Computed values

| crystal | space group | system | functional | volume [Å³ per atom] |
|---|---|---|---|---|
| PbScIO6 | P312 | - | MS1 | 14.9 |
| A15 Mo3Sn | Pm-3n | +0.8% biaxial strain in the (110) plane | r²SCAN | 16.7 |
| Al2Mg2CaSe6 | P1 | - | B3PW91 | 28.4 |
| langasite-type Ca3Al3Si2NbO14 | - | - | r²SCAN | 11.9 |